Crystal  Symmetry  System  Method  Remark  Result
rhombohedral BBr2KO3Zn2  R32  conduction electrons  HSE06 with spin–orbit coupling  -  Seebeck coefficient at 300 K and a carrier concentration of 1e+18 cm⁻³ -386 uV/K; Seebeck coefficient at 300 K and a carrier concentration of 1e+19 cm⁻³ -197 uV/K; Seebeck coefficient at 300 K and a carrier concentration of 1e+20 cm⁻³ -60 uV/K
vacancy-ordered double perovskite Cs2TeCl6  Fm-3m  holes  HSE06 with spin–orbit coupling  -  Seebeck coefficient at 300 K and a carrier concentration of 1e+18 cm⁻³ 719 uV/K; Seebeck coefficient at 300 K and a carrier concentration of 1e+19 cm⁻³ 520 uV/K; Seebeck coefficient at 300 K and a carrier concentration of 1e+20 cm⁻³ 321 uV/K; Seebeck coefficient at 300 K and a carrier concentration of 1e+21 cm⁻³ 117 uV/K
tetragonal Ag2CdGeS4  I-42m  p-type conduction  HSE06 with spin–orbit coupling  -  Seebeck coefficient at 300 K and a carrier concentration of 1e+18 cm⁻³ 575 uV/K; Seebeck coefficient at 300 K and a carrier concentration of 1e+19 cm⁻³ 379 uV/K; Seebeck coefficient at 300 K and a carrier concentration of 1e+20 cm⁻³ 202 uV/K; Seebeck coefficient at 300 K and a carrier concentration of 1e+21 cm⁻³ 84 uV/K
Li3DySb2  P-3m1  holes  HSE06  -  Seebeck coefficient at 300 K and a carrier concentration of 1e+18 cm⁻³ 143 uV/K; Seebeck coefficient at 300 K and a carrier concentration of 1e+19 cm⁻³ 169 uV/K; Seebeck coefficient at 300 K and a carrier concentration of 1e+20 cm⁻³ 48 uV/K
perovskite NO2SrTa  I4/mcm  p-type conduction  HSE06 with spin–orbit coupling  -  Seebeck coefficient at 300 K and a carrier concentration of 1e+18 cm⁻³ 486 uV/K; Seebeck coefficient at 300 K and a carrier concentration of 1e+19 cm⁻³ 292 uV/K; Seebeck coefficient at 300 K and a carrier concentration of 1e+20 cm⁻³ 125 uV/K; Seebeck coefficient at 300 K and a carrier concentration of 1e+21 cm⁻³ 54 uV/K
Cd2P3I  C2/c  holes  HSE06 with spin–orbit coupling  -  Seebeck coefficient at 300 K and a carrier concentration of 1e+18 cm⁻³ 508 uV/K; Seebeck coefficient at 300 K and a carrier concentration of 1e+19 cm⁻³ 314 uV/K; Seebeck coefficient at 300 K and a carrier concentration of 1e+20 cm⁻³ 146 uV/K; Seebeck coefficient at 300 K and a carrier concentration of 1e+21 cm⁻³ 64 uV/K
cubic Mg2Sn  -  conduction electrons  HSE06 with spin–orbit coupling  -  Seebeck coefficient at 300 K and a carrier concentration of 1e+18 cm⁻³ -67 uV/K; Seebeck coefficient at 300 K and a carrier concentration of 1e+19 cm⁻³ -158 uV/K; Seebeck coefficient at 300 K and a carrier concentration of 1e+20 cm⁻³ -87 uV/K; Seebeck coefficient at 300 K and a carrier concentration of 1e+21 cm⁻³ -40 uV/K
rhombohedral CsS2Sm  R-3m  conduction electrons  r2SCAN with spin–orbit coupling  -  Seebeck coefficient at 300 K and a carrier concentration of 1e+18 cm⁻³ -518 uV/K; Seebeck coefficient at 300 K and a carrier concentration of 1e+19 cm⁻³ -322 uV/K; Seebeck coefficient at 300 K and a carrier concentration of 1e+20 cm⁻³ -142 uV/K; Seebeck coefficient at 300 K and a carrier concentration of 1e+21 cm⁻³ -37 uV/K
trigonal Al2CaGe2O8  P-3  p-type conduction  HSE06 with spin–orbit coupling  The holes are so heavy that they may hop rather than move in bands, which the calculation assumes  Seebeck coefficient at 300 K and a carrier concentration of 1e+18 cm⁻³ 771 uV/K; Seebeck coefficient at 300 K and a carrier concentration of 1e+19 cm⁻³ 573 uV/K; Seebeck coefficient at 300 K and a carrier concentration of 1e+20 cm⁻³ 374 uV/K; Seebeck coefficient at 300 K and a carrier concentration of 1e+21 cm⁻³ 175 uV/K
orthorhombic Li2O2  Pnma  p-type conduction  HSE06 with spin–orbit coupling  -  Seebeck coefficient at 300 K and a carrier concentration of 1e+18 cm⁻³ 651 uV/K; Seebeck coefficient at 300 K and a carrier concentration of 1e+19 cm⁻³ 454 uV/K; Seebeck coefficient at 300 K and a carrier concentration of 1e+20 cm⁻³ 264 uV/K; Seebeck coefficient at 300 K and a carrier concentration of 1e+21 cm⁻³ 107 uV/K
trigonal O6TeTiZn  P-31c  conduction electrons  r2SCAN with spin–orbit coupling  -  Seebeck coefficient at 300 K and a carrier concentration of 1e+18 cm⁻³ -540 uV/K; Seebeck coefficient at 300 K and a carrier concentration of 1e+19 cm⁻³ -344 uV/K; Seebeck coefficient at 300 K and a carrier concentration of 1e+20 cm⁻³ -169 uV/K; Seebeck coefficient at 300 K and a carrier concentration of 1e+21 cm⁻³ -48 uV/K
monoclinic As4Ni2Pd2TiZr2  Pm  p-type conduction  r2SCAN with spin–orbit coupling  The undoped crystal's own electrons and holes change the coefficient by 10 μV/K or more up to 10²⁰ per cm³ at 300 K, up to 10²¹ at 600 K and up to 10²¹ at 900 K, and the second set's often at heavier doping and lower temperature too. Those values, of which some even have their sign reversed, hang on the overlap, and on giving electrons and holes the same relaxation time. r2SCAN can close a real gap. HSE06 gives these bands no gap  Seebeck coefficient at 300 K and a carrier concentration of 1e+18 cm⁻³ -1 uV/K; Seebeck coefficient at 300 K and a carrier concentration of 1e+19 cm⁻³ 0 uV/K; Seebeck coefficient at 300 K and a carrier concentration of 1e+20 cm⁻³ 10 uV/K; Seebeck coefficient at 300 K and a carrier concentration of 1e+21 cm⁻³ 39 uV/K
monoclinic Ag2In2Se6Si  Cc  conduction electrons  r2SCAN with spin–orbit coupling  -  Seebeck coefficient at 300 K and a carrier concentration of 1e+18 cm⁻³ -264 uV/K; Seebeck coefficient at 300 K and a carrier concentration of 1e+19 cm⁻³ -102 uV/K; Seebeck coefficient at 300 K and a carrier concentration of 1e+20 cm⁻³ -29 uV/K
sulvanite Cu3NbSe4  P-43m  electrons  r2SCAN with spin–orbit coupling  -  Seebeck coefficient at 300 K and a carrier concentration of 1e+18 cm⁻³ -608 uV/K; Seebeck coefficient at 300 K and a carrier concentration of 1e+19 cm⁻³ -410 uV/K; Seebeck coefficient at 300 K and a carrier concentration of 1e+20 cm⁻³ -219 uV/K; Seebeck coefficient at 300 K and a carrier concentration of 1e+21 cm⁻³ -73 uV/K
BiAs2S4  P1  electrons  r2SCAN with spin–orbit coupling  The undoped crystal's own electrons and holes change the coefficient by 10 μV/K or more up to 10¹⁸ per cm³ at 900 K, and the second set's often at heavier doping and lower temperature too. Those values hang on the gap, and on giving electrons and holes the same relaxation time. r2SCAN usually makes a gap too narrow. HSE06 gives these bands a gap of 1.36 eV  Seebeck coefficient at 300 K and a carrier concentration of 1e+18 cm⁻³ -540 uV/K; Seebeck coefficient at 300 K and a carrier concentration of 1e+19 cm⁻³ -343 uV/K; Seebeck coefficient at 300 K and a carrier concentration of 1e+20 cm⁻³ -157 uV/K; Seebeck coefficient at 300 K and a carrier concentration of 1e+21 cm⁻³ -50 uV/K
rhombohedral Ba3IrLaO6  R-3c  p-type conduction  HSE06 with spin–orbit coupling  The holes are so heavy that they may hop rather than move in bands, which the calculation assumes  Seebeck coefficient at 300 K and a carrier concentration of 1e+18 cm⁻³ 751 uV/K; Seebeck coefficient at 300 K and a carrier concentration of 1e+19 cm⁻³ 553 uV/K; Seebeck coefficient at 300 K and a carrier concentration of 1e+20 cm⁻³ 354 uV/K; Seebeck coefficient at 300 K and a carrier concentration of 1e+21 cm⁻³ 148 uV/K
rhombohedral Bi2GeS4  R-3m  p-type conduction  HSE06 with spin–orbit coupling  -  Seebeck coefficient at 300 K and a carrier concentration of 1e+18 cm⁻³ 568 uV/K; Seebeck coefficient at 300 K and a carrier concentration of 1e+19 cm⁻³ 372 uV/K; Seebeck coefficient at 300 K and a carrier concentration of 1e+20 cm⁻³ 193 uV/K; Seebeck coefficient at 300 K and a carrier concentration of 1e+21 cm⁻³ 88 uV/K
delafossite CuO2Sc  R-3m  p-type conduction  HSE06 with spin–orbit coupling  -  Seebeck coefficient at 300 K and a carrier concentration of 1e+18 cm⁻³ 794 uV/K; Seebeck coefficient at 300 K and a carrier concentration of 1e+19 cm⁻³ 596 uV/K; Seebeck coefficient at 300 K and a carrier concentration of 1e+20 cm⁻³ 397 uV/K; Seebeck coefficient at 300 K and a carrier concentration of 1e+21 cm⁻³ 200 uV/K
monoclinic AgBiS3Sn  P21/m  p-type conduction  r2SCAN with spin–orbit coupling  The undoped crystal's own electrons and holes change the coefficient by 10 μV/K or more up to 10¹⁸ per cm³ at 900 K, and the second set's often at heavier doping and lower temperature too. Those values hang on the gap, and on giving electrons and holes the same relaxation time. r2SCAN usually makes a gap too narrow. HSE06 gives these bands a gap of 1.23 eV  Seebeck coefficient at 300 K and a carrier concentration of 1e+18 cm⁻³ 510 uV/K; Seebeck coefficient at 300 K and a carrier concentration of 1e+19 cm⁻³ 315 uV/K; Seebeck coefficient at 300 K and a carrier concentration of 1e+20 cm⁻³ 142 uV/K; Seebeck coefficient at 300 K and a carrier concentration of 1e+21 cm⁻³ 44 uV/K
tetragonal AlIn2P3  I-4m2  conduction electrons  r2SCAN with spin–orbit coupling  -  Seebeck coefficient at 300 K and a carrier concentration of 1e+18 cm⁻³ -273 uV/K; Seebeck coefficient at 300 K and a carrier concentration of 1e+19 cm⁻³ -144 uV/K; Seebeck coefficient at 300 K and a carrier concentration of 1e+20 cm⁻³ -100 uV/K; Seebeck coefficient at 300 K and a carrier concentration of 1e+21 cm⁻³ -47 uV/K
trigonal C2PtRb2  P-3m1  p-type conduction  r2SCAN with spin–orbit coupling  The undoped crystal's own electrons and holes change the coefficient by 10 μV/K or more up to 10¹⁹ per cm³ at 900 K, and the second set's often at heavier doping and lower temperature too. Those values hang on the gap, and on giving electrons and holes the same relaxation time. r2SCAN usually makes a gap too narrow. HSE06 gives these bands a gap of 1.49 eV  Seebeck coefficient at 300 K and a carrier concentration of 1e+18 cm⁻³ 687 uV/K; Seebeck coefficient at 300 K and a carrier concentration of 1e+19 cm⁻³ 489 uV/K; Seebeck coefficient at 300 K and a carrier concentration of 1e+20 cm⁻³ 289 uV/K; Seebeck coefficient at 300 K and a carrier concentration of 1e+21 cm⁻³ 76 uV/K
monoclinic H8K2MgN4  P21/c  conduction electrons  r2SCAN with spin–orbit coupling  -  Seebeck coefficient at 300 K and a carrier concentration of 1e+18 cm⁻³ -395 uV/K; Seebeck coefficient at 300 K and a carrier concentration of 1e+19 cm⁻³ -205 uV/K; Seebeck coefficient at 300 K and a carrier concentration of 1e+20 cm⁻³ -66 uV/K
tetragonal CuFSSr  P4/nmm  conduction electrons  HSE06 with spin–orbit coupling  -  Seebeck coefficient at 300 K and a carrier concentration of 1e+18 cm⁻³ -358 uV/K; Seebeck coefficient at 300 K and a carrier concentration of 1e+19 cm⁻³ -173 uV/K; Seebeck coefficient at 300 K and a carrier concentration of 1e+20 cm⁻³ -51 uV/K
Ruddlesden-Popper Ba2O4Sn  I4/mmm  conduction electrons  HSE06 with spin–orbit coupling  -  Seebeck coefficient at 300 K and a carrier concentration of 1e+18 cm⁻³ -368 uV/K; Seebeck coefficient at 300 K and a carrier concentration of 1e+19 cm⁻³ -181 uV/K; Seebeck coefficient at 300 K and a carrier concentration of 1e+20 cm⁻³ -53 uV/K
C8H4O4Sn  C2  electrons  HSE06 with spin–orbit coupling  -  Seebeck coefficient at 300 K and a carrier concentration of 1e+18 cm⁻³ -654 uV/K; Seebeck coefficient at 300 K and a carrier concentration of 1e+19 cm⁻³ -456 uV/K; Seebeck coefficient at 300 K and a carrier concentration of 1e+20 cm⁻³ -258 uV/K; Seebeck coefficient at 300 K and a carrier concentration of 1e+21 cm⁻³ -62 uV/K
monoclinic Bi4SSe5  C2/m  conduction electrons  r2SCAN with spin–orbit coupling  The undoped crystal's own electrons and holes change the coefficient by 10 μV/K or more up to 10¹⁹ per cm³ at 300 K, up to 10²⁰ at 600 K and up to 10²⁰ at 900 K, and the second set's often at heavier doping and lower temperature too. Those values hang on the overlap, and on giving electrons and holes the same relaxation time. r2SCAN can close a real gap. HSE06 gives these bands a gap of 0.07 eV  Seebeck coefficient at 300 K and a carrier concentration of 1e+18 cm⁻³ -27 uV/K; Seebeck coefficient at 300 K and a carrier concentration of 1e+19 cm⁻³ -43 uV/K; Seebeck coefficient at 300 K and a carrier concentration of 1e+20 cm⁻³ -78 uV/K; Seebeck coefficient at 300 K and a carrier concentration of 1e+21 cm⁻³ -19 uV/K
half-Heusler RhSbZr  -  p-type conduction  HSE06 with spin–orbit coupling  -  Seebeck coefficient at 300 K and a carrier concentration of 1e+18 cm⁻³ 501 uV/K; Seebeck coefficient at 300 K and a carrier concentration of 1e+19 cm⁻³ 307 uV/K; Seebeck coefficient at 300 K and a carrier concentration of 1e+20 cm⁻³ 138 uV/K; Seebeck coefficient at 300 K and a carrier concentration of 1e+21 cm⁻³ 49 uV/K
Sb4Se3S3  P21/m  electrons  HSE06 with spin–orbit coupling  -  Seebeck coefficient at 300 K and a carrier concentration of 1e+18 cm⁻³ -487 uV/K; Seebeck coefficient at 300 K and a carrier concentration of 1e+19 cm⁻³ -290 uV/K; Seebeck coefficient at 300 K and a carrier concentration of 1e+20 cm⁻³ -103 uV/K; Seebeck coefficient at 300 K and a carrier concentration of 1e+21 cm⁻³ -23 uV/K
β-O2Pb  P42/mnm  p-type conduction  HSE06 with spin–orbit coupling  -  Seebeck coefficient at 300 K and a carrier concentration of 1e+18 cm⁻³ -39 uV/K; Seebeck coefficient at 300 K and a carrier concentration of 1e+19 cm⁻³ 152 uV/K; Seebeck coefficient at 300 K and a carrier concentration of 1e+20 cm⁻³ 289 uV/K; Seebeck coefficient at 300 K and a carrier concentration of 1e+21 cm⁻³ 128 uV/K
BaSr5O6  C2/m  holes  HSE06 with spin–orbit coupling  -  Seebeck coefficient at 300 K and a carrier concentration of 1e+18 cm⁻³ 704 uV/K; Seebeck coefficient at 300 K and a carrier concentration of 1e+19 cm⁻³ 506 uV/K; Seebeck coefficient at 300 K and a carrier concentration of 1e+20 cm⁻³ 310 uV/K; Seebeck coefficient at 300 K and a carrier concentration of 1e+21 cm⁻³ 132 uV/K
trigonal Ge2K2O7Pb2  P-3  conduction electrons  r2SCAN with spin–orbit coupling  -  Seebeck coefficient at 300 K and a carrier concentration of 1e+18 cm⁻³ -495 uV/K; Seebeck coefficient at 300 K and a carrier concentration of 1e+19 cm⁻³ -299 uV/K; Seebeck coefficient at 300 K and a carrier concentration of 1e+20 cm⁻³ -126 uV/K; Seebeck coefficient at 300 K and a carrier concentration of 1e+21 cm⁻³ -44 uV/K
monoclinic P2Sr  P21/c  p-type conduction  r2SCAN with spin–orbit coupling  The undoped crystal's own electrons and holes change the coefficient by 10 μV/K or more up to 10¹⁸ per cm³ at 900 K, and the second set's often at heavier doping and lower temperature too. Those values hang on the gap, and on giving electrons and holes the same relaxation time. r2SCAN usually makes a gap too narrow. HSE06 gives these bands a gap of 1.44 eV  Seebeck coefficient at 300 K and a carrier concentration of 1e+18 cm⁻³ 530 uV/K; Seebeck coefficient at 300 K and a carrier concentration of 1e+19 cm⁻³ 332 uV/K; Seebeck coefficient at 300 K and a carrier concentration of 1e+20 cm⁻³ 147 uV/K; Seebeck coefficient at 300 K and a carrier concentration of 1e+21 cm⁻³ 45 uV/K